Simulation summary

formula	case	functional	remark	E_c(K) − E_CBM in the undoped host [eV]	doped-minus-undoped energy of the conduction valley at K relative to the conduction band edge [eV]
2H-MoS₂ (P63/mmc) with a substitutional C_S density of 7.7×10²⁰ cm⁻³ (2.08% of the S sublattice)	layered bulk, neutral dopants in a periodic supercell, undoped r2SCAN+rVV10 lattice parameters, without SOC	r2SCAN on r2SCAN+rVV10 geometries	not checked against measurements	0.065	-0.086
2H-MoS₂ (P63/mmc) with a substitutional F_S density of 3.7×10²⁰ cm⁻³ (1% of the S sublattice)	bulk layered, fixed cell of the undoped crystal (r2SCAN+rVV10), periodic neutral dopants, mirror-only m site, SOC excluded	LAK on r2SCAN+rVV10 geometries	not checked against measurements; another form is close in energy, and other methods may prefer it	0.039	-0.013